Calculated properties

Within DFT (r2SCAN), Ba2Ir3PdSn4 in P-4m2 is found to have a real permittivity ε′ at 633 nm of -4.5 and an ε″(633 nm) of 13.

Ti4SnSbN2 in P-6m2, #187 was studied in DFT (r2SCAN), where its real permittivity ε′ at 633 nm equals -1.7 and its ε″(633 nm) equals 18.

Ca4InGa2 in R-3m, #166 was studied in DFT (r2SCAN), where its real permittivity ε′ at 633 nm equals -6.7 and its ε″(633 nm) equals 17.

Zr5Ni2Rh in I4/mcm, #140 was studied in DFT (r2SCAN), where its real permittivity ε′ at 633 nm equals -3.1 and its ε″(633 nm) equals 22.